Calculated properties

- hydroxylated (101) face of α-cristobalite SiO₂ with 4.9 OH nm⁻² present as single silanols, band of the rock of CH3 bonded to C (mixed with the C-C stretch of CH3 bonded to C; rock of CH2 bonded to C and N; the 2nd highest in wavenumber of 7 such; 6 modes per cell) at the reacting site after the step O-H* + Hf(NEt2)4 → O-Hf(NEt2)3* + HNEt2, A_cell = 1.6 nm²: DFT-PBEsol (remark: not checked against measurements; the product may have lower forms) IR intensity per cell with the field normal to the surface 56 km/mol